DFT results

monolayer WSe2/Sb(01-12) interface by r2SCAN+rVV10 with HSE06 band edges (remark: this method failed a lab check: a barrier's change between two contacts, against spectra) → Schottky barrier to the conduction band 0.724 eV, Schottky barrier to the valence band 1.03 eV
YSe(100)/Cu2S(101) interface by r2SCAN+rVV10 with HSE06 band edges (remark: this method failed a lab check: a barrier's change between two metals on one substrate) → Schottky barrier to the conduction band 0.136 eV, Schottky barrier to the valence band 1.18 eV
Ni(111) bonded to Hf-terminated orthorhombic perovskite-type SrHfO3(101) by r2SCAN+rVV10 with HSE06 band edges → Schottky barrier to the conduction band 2.97 eV
I4/mmm NbGa3(112) on P4/nmm WO3(001), fit 2 by r2SCAN+rVV10 with HSE06 band edges (remark: this method failed a lab check: a barrier's change between two metals on one substrate) → Schottky barrier to the conduction band -0.399 eV, Schottky barrier to the valence band 2.06 eV
P63/mmc C(0001) on F-43m BeSe(100), fit 3 by r2SCAN+rVV10 with HSE06 band edges (remark: this method failed a lab check: a barrier's change between two metals on one substrate) → Schottky barrier to the conduction band 2.04 eV, Schottky barrier to the valence band 1.29 eV
AuSn4(110)/SiC2N4(100) interface, lattice match 2 by r2SCAN+rVV10 with HSE06 band edges (remark: this method failed a lab check: a barrier's change between two metals on one substrate) → Schottky barrier to the conduction band 2.96 eV, Schottky barrier to the valence band 2.60 eV
Fe(100)/ZnSe(100) interface, lattice match 2 by r2SCAN+rVV10 with HSE06 band edges (remark: this method failed a lab check: a barrier's change between two metals on one substrate) → Schottky barrier to the conduction band 1.12 eV, Schottky barrier to the valence band 1.22 eV [experiment: Fe on ZnSe: Schottky barrier for electrons = 1.11 eV (300 K, n-type, highest reported value)]
Ag(111) bonded to HfO2(210) (polar orthorhombic hafnia type) by r2SCAN+rVV10 with HSE06 band edges → Schottky barrier to the conduction band 2.69 eV
Fm-3m ScAs(100) on I4122 CdAs2(100) by r2SCAN+rVV10 with HSE06 band edges (remark: this method failed a lab check: a barrier's change between two metals on one substrate) → Schottky barrier to the conduction band 0.736 eV, Schottky barrier to the valence band 0.174 eV
Ta(110)/Ge(110) interface by r2SCAN+rVV10 with HSE06 band edges (remark: this method failed a lab check: a barrier's change between two metals on one substrate) → Schottky barrier to the conduction band 0.558 eV, Schottky barrier to the valence band 0.113 eV [experiment: Ta on Ge: Schottky barrier for electrons = 0.552 eV (n-type, sputtered, no nitrogen)]
P6/mmm LaCu2(10-11) on Fm-3m KF(100) by r2SCAN+rVV10 with HSE06 band edges (remark: this method failed a lab check: a barrier's change between two metals on one substrate) → Schottky barrier to the conduction band 1.04 eV, Schottky barrier to the valence band 7.36 eV
monolayer InSe/Bi(0001) interface by r2SCAN+rVV10 with HSE06 band edges (remark: this method failed a lab check: a barrier's change between two contacts, against spectra) → Schottky barrier to the conduction band 0.231 eV, Schottky barrier to the valence band 2.18 eV
Pb on GaSb(100) by r2SCAN with HSE06 band edges (remark: this method failed a lab check: a barrier's change between two contacts on one III–V crystal; this method failed a lab check: a barrier's change between two nitrides or other such compounds on Si or Ge) → Schottky barrier to the conduction band 0.535 eV, Schottky barrier to the valence band 0.00236 eV
Ca on InGaAs2(001) by r2SCAN with HSE06 band edges (remark: this method failed a lab check: a barrier's change between two contacts on one III–V crystal; this method failed a lab check: a barrier's change between two nitrides or other such compounds on Si or Ge) → Schottky barrier to the conduction band -0.417 eV, Schottky barrier to the valence band 0.936 eV
TiN on GaP(110) by r2SCAN with HSE06 band edges (remark: this method failed a lab check: a barrier's change between two contacts on one III–V crystal; this method failed a lab check: a barrier's change between two nitrides or other such compounds on Si or Ge) → Schottky barrier to the conduction band 0.934 eV, Schottky barrier to the valence band 1.30 eV
Pd(111)/rhombohedral Al2O3(0001) interface by r2SCAN+rVV10 with HSE06 band edges (remark: this method failed a lab check: a barrier's change between two metals on one substrate) → Schottky barrier to the conduction band 5.30 eV, Schottky barrier to the valence band 2.89 eV